First-principles data

According to r2SCAN on HSE06 geometries, a Si dopant on a Hf site neighboring a Sn dopant on a Hf site in monoclinic HfO<sub>2</sub> (charge +1, spin 1/2, about C1 symmetry, nucleus: Hf with 7 O at 2.02 to 2.31 Å, 2.14 Å from the atom with the most spin) has a spin density integrated over the atom's Voronoi cell of -0.005 electrons. According to HSE06 hybrid DFT, B on Si's site next to Se on Si's site in diamond cubic Si in Fd-3m (charge 0, spin 1/2, about Cs symmetry, nucleus: Si with 4 Si at 2.36 to 2.37 Å, 8.09 Å from the atom with the most spin) (remark: probably depends on the cell's size) has a spin density integrated over the atom's Voronoi cell of 0.005 electrons, an integrated s spin density inside the atomic PAW sphere of 0.002 electrons and an integrated p spin density inside the atomic PAW sphere of 0.001 electrons. At the PBEsol on HSE06 geometries level, Ge on La's site next to Y on La's site in hexagonal La2O3 in P-3m1 (charge 0, spin 1/2, about Cs symmetry, nucleus: La with 7 O at 2.38 to 2.78 Å, 3.93 Å from the atom with the most spin, mean of 2 alike) (remark: this charge is never the stable one) shows a spin density integrated over the atom's Voronoi cell of 0.008 electrons. At the r2SCAN on HSE06 geometries level, vanadium in an interstitial position in zinc blende Si<sub>0.5</sub>Ge<sub>0.5</sub> (an ordered alloy, charge +2, spin 3/2, about Td symmetry, nucleus: V with 4 Si at 2.51 Å and 6 Ge at 2.81 to 2.82 Å, part of the defect and with the most spin) shows a spin density integrated over the atom's Voronoi cell of 2.324 electrons. At the DD-PBE0 on HSE06 geometries level, a La dopant on a Zr site neighboring a N dopant on an O site in ordered Hf<sub>0.5</sub>Zr<sub>0.5</sub>O<sub>2</sub> in Pc (polar orthorhombic phase, Hf and Zr in alternate (001) planes, charge +1, spin 1/2, on the O site with 2 Hf and 2 Zr at a mean 2.19 Å, about C1 symmetry, nucleus: Zr with 6 O at 1.97 to 2.25 Å and 1 N at 2.17 Å, 2.17 Å from the atom with the most spin) shows a spin density integrated over the atom's Voronoi cell of -0.007 electrons. According to HSE06 hybrid DFT, a Ge dopant on a Si site neighboring Li in an interstitial position in quartz (SiO<sub>2</sub>) in P3<sub>2</sub>21 (charge 0, spin 1/2, about C1 symmetry, nucleus: Si with 4 O at 1.61 to 1.63 Å, 3.3 Å from the atom with the most spin) (remark: this charge is never the stable one) has a spin density integrated over the atom's Voronoi cell of 0.002 electrons, an integrated s spin density inside the atomic PAW sphere of 0.001 electrons and an integrated p spin density inside the atomic PAW sphere of 0.001 electrons. At the HSE06 hybrid DFT level, Fe in an interstitial position in diamond-cubic Ge (at the measured lattice, charge +1, spin 3/2, about C3v symmetry, nucleus: Ge with 4 Ge at 2.44 to 2.45 Å, 4.73 Å from the atom with the most spin, mean of 3 alike) shows a spin density integrated over the atom's Voronoi cell of 0.004 electrons, an integrated s spin density inside the atomic PAW sphere of 0.001 electrons and an integrated p spin density inside the atomic PAW sphere of 0.002 electrons. According to r2SCAN on HSE06 geometries, the O self-interstitial neighboring the O self-interstitial in C-type Y<sub>2</sub>O<sub>3</sub> (charge -1, spin 1/2, about C1 symmetry, nucleus: Y with 7 O at 2.26 to 2.36 Å, 2.26 Å from the atom with the most spin) (remark: this charge is never the stable one) has a spin density integrated over the atom's Voronoi cell of -0.007 electrons. According to HSE06 hybrid DFT, W on Ga's site in zinc-blende GaAs in F-43m (charge 0, spin 1/2, about D2d symmetry, nucleus: W with 4 As at 2.45 Å, part of the defect and with the most spin) (remark: the ground state is unsure) has a spin density integrated over the atom's Voronoi cell of 0.826 electrons, an integrated s spin density inside the atomic PAW sphere of 0.060 electrons and an atomic d spin population ρ<sub>d</sub> (PAW sphere) of 0.655 electrons. At the PBEsol on HSE06 geometries level, a Ca dopant on a Zr site neighboring a Ta dopant on a Zr site in monoclinic ZrO<sub>2</sub> in P2<sub>1</sub>/c (charge -2, spin 1/2, about C1 symmetry, nucleus: Zr with 7 O at 2.07 to 2.27 Å, 3.46 Å from the atom with the most spin) shows a spin density integrated over the atom's Voronoi cell of 0.033 electrons. At the PBEsol on HSE06 geometries level, Mo in an interstitial position in 4H-SiC (4H polytype, charge +1, spin 1/2, about C3v symmetry, nucleus: Si with 4 C at 1.83 to 1.88 Å, 3.99 Å from the atom with the most spin, mean of 3 alike) shows a spin density integrated over the atom's Voronoi cell of 0.007 electrons. According to DD-PBE0 on HSE06 geometries, a C dopant on a P site neighboring a P-site vacancy in zinc blende InP in F-43m (charge +1, spin 1/2, about Cs symmetry, nucleus: In with 4 P at 2.55 to 2.58 Å, 4.1 Å from the atom with the most spin) (remark: this charge is never the stable one) has a spin density integrated over the atom's Voronoi cell of 0.009 electrons.